Calculated properties

Within r2SCAN+rVV10, an isolated slab with 12 metal-atom layers built from bulk ferroelectric Pca21 HfO₂ in the (001) orientation (polar axis c, 1×2 cell, with 1 × (O²⁻ added on the positive face and O²⁻ taken off on the negative face) per 52 Å² cell) (remark: not checked against measurements; rough, as the bare film leaves this phase) is found to have an energy change from the bare film (per pair of charges put on the faces, negative if favorable) of 1.393 eV.